Computed values

Calculations on Zr8NiPtGa2 [P422] with DFT (PBEsol) yield a lowest zone-center optical phonon frequency (negative if imaginary) of 80.43 cm⁻¹.

Calculations on TlGeS3 [P-31m] with PET-OMAD-S+D3(BJ) (machine-learned potential) yield a lowest zone-center optical phonon frequency (negative if imaginary) of 17.86 cm⁻¹.

Calculations on Co4AgAl5 [P4/mmm] with MACE-MPA-0 (machine-learned potential) yield a lowest zone-center optical phonon frequency (negative if imaginary) of 59.28 cm⁻¹.

Calculations on La3Pt2N3P2 [I4/mmm] with MACE-MPA-0 (machine-learned potential) yield a lowest zone-center optical phonon frequency (negative if imaginary) of -41.75 cm⁻¹.

Calculations on Nb2Fe3Mo [R-3m] with DFT (PBEsol) yield a lowest zone-center optical phonon frequency (negative if imaginary) of 99.71 cm⁻¹.

Calculations on LuNiPb [P6_3mc] with PET-OMat-S (machine-learned potential) yield a lowest zone-center optical phonon frequency (negative if imaginary) of 78.24 cm⁻¹.

With r2SCAN+D3(BJ), we obtain for C22H12N2O2S [P-1] (under 4 GPa) (remark: doubtful: the cell isn't fully relaxed) a lowest zone-center optical phonon frequency (negative if imaginary) of 54.97 cm⁻¹.

Calculations on AuCu3-type YSn3 [Pm-3m] with DFT (r2SCAN) yield a lowest zone-center optical phonon frequency (negative if imaginary) of 63.45 cm⁻¹.

With MACE-MPA-0 (machine-learned potential), we obtain for NaZnPbSb [F-43m] a lowest zone-center optical phonon frequency (negative if imaginary) of 56.10 cm⁻¹.

With DFT (r2SCAN), we obtain for CsKPdSi2 [P-6m2] a lowest zone-center optical phonon frequency (negative if imaginary) of 26.49 cm⁻¹.

Calculations on Ta4Nb7 [P-1] with PET-MAD-S 1.6 (machine-learned potential) yield a lowest zone-center optical phonon frequency (negative if imaginary) of 46.01 cm⁻¹.

Calculations on In5BP3Sb3 [P3m1] with DFT (PBEsol) yield a lowest zone-center optical phonon frequency (negative if imaginary) of 24.46 cm⁻¹.

With DFT (PBEsol), we obtain for zincblende GaN (-0.8% uniaxial strain parallel to [110]) a lowest zone-center optical phonon frequency (negative if imaginary) of 537.5 cm⁻¹, a mean electronic dielectric constant ε∞ of 5.953 and a direction-averaged n(0) of 2.440. Experimentally, unstrained GaN (zinc blende, F-43m) has an electronic permittivity of 5.35 (single crystal, 300 K) and a refractive index of 2.3 (infrared).

With MACE-MPA-0 (machine-learned potential), we obtain for CrCu2 [Pnma] (remark: not the ground state) a lowest zone-center optical phonon frequency (negative if imaginary) of 84.23 cm⁻¹.

With r2SCAN+D3(BJ), we obtain for ordered GaTe0.5Se0.5 [P6_3mc] (-0.8% biaxial strain parallel to (0001)) a lowest zone-center optical phonon frequency (negative if imaginary) of 17.13 cm⁻¹.

Calculations on Ti3SiO [Pm-3m] with SevenNet-0 (machine-learned potential) yield a lowest zone-center optical phonon frequency (negative if imaginary) of 126.9 cm⁻¹.